Computed values

When rhombohedral (NO)(BrF6) [R3] is calculated with HSE06 hybrid DFT, the calculated band gap is 3.45 eV. We ran r2SCAN meta-GGA on cubic PbPtO3 [Fd-3m] and found that its density is 10.86 g/cm³, its cohesive energy is 4.23 eV/atom and its states at Fermi level is 0.50 per eV per atom. We ran r²SCAN+rVV10 on rhombohedral zirconium monoiodide (ZrI) [R-3m] and found that its plasmonic quality −ε1/ε2 at 633 nm is 0.00, its reflectance at 633 nm is 35 %, its transmittance of daylight through a film 10 nm thick is 33 % and its contrast of the reflectance between polarisations at 633 nm is 1 points. When alpha-tellurium monoiodide is calculated with r²SCAN+D4, the calculated band gap is 1.00 eV. Experimentally, it has a band gap of 1.32 eV (α, single crystal, 300 K, direct, optical absorption). We ran r2SCAN meta-GGA on rhombohedral Hf2NCl2 [R-3m] and found that its mean plasma frequency within the layers in r2SCAN is 5.54 eV. When ZrNbRh6 [P63/mmc] is calculated with r2SCAN meta-GGA, the spin polarisation of the current, negative for the minority spin is 0.0 %, the lowest plasma frequency of any direction is 4.65 eV, the highest plasma frequency of any direction is 4.81 eV, the resistivity times mean free path is 10.1 10⁻¹⁶ Ω m², the resistivity times mean free path, along the best axis is 9.5 10⁻¹⁶ Ω m² and the resistivity times mean free path, along the worst axis is 10.5 10⁻¹⁶ Ω m². We ran r2SCAN meta-GGA on rhombohedral GaGeSiAs [R3m] and found that its density is 4.63 g/cm³, its energy above competing phases is 34 meV/atom and its cohesive energy is 3.76 eV/atom. When ZnSeO4 [Cmcm] is calculated with r2SCAN meta-GGA, the formation energy is -1.03 eV/atom. Experimentally, ZnSeO4 (phase not stated) has a formation enthalpy of -674 kJ/mol.